{"compound": "interstitial N at the Σ11 (113)[1-10] symmetric tilt grain boundary in L12 Al3Sc", "system": "solute concentration per unit boundary area: 0.9 nm⁻²", "method": "r2SCAN", "nearest-neighbour N–Al spacing (minimum) [Å]": 1.92, "nearest-neighbour N–Sc spacing (minimum) [Å]": 2.17, "net Bader charge of the N solute atom [e]": -2.48, "dilation normal to the GB plane relative to the clean GB [Å]": 0.01}